Calculated properties

[r²SCAN+rVV10] intermetallic RuNi₃Al₄ (space group P4/mmm, #123): volume per atom = 12.1 A^3/atom